First-principles data

Q: What does r2SCAN give for rhombohedral Sn3Ca2GeP4 (space group R-3m)?
A: The volume is 24.2 Å^3/atom.

Task: estimate the r2SCAN+rVV10 result for Te4S5 (space group C2).
Answer: bulk modulus B_0 20 GPa

Q: What does r2SCAN give for orthorhombic GaNi4P (space group Pmc2_1)?
A: The formation energy is -0.41 eV atom⁻¹.

Q: What does HSE06 give for monoclinic arsenic pentoxide (As2O5) (space group C2/c)?
A: The computed smallest direct gap is 4.01 eV.